With HSE06 on r²SCAN+rVV10 geometries, we obtain for brookite TiO2:Te (4 Te_Ti in 8 f.u.) (one quasi-random structure, cell and atomic positions fully optimized) (remark: the same calculation in r2SCAN+rVV10 missed its lab check; functionals give different forms of the rutile cell; these methods wrongly put other TiO2 phases below rutile; the brookite cell's phonons weren't tested) a ΔE vs. rutile of -201.5 meV per formula unit.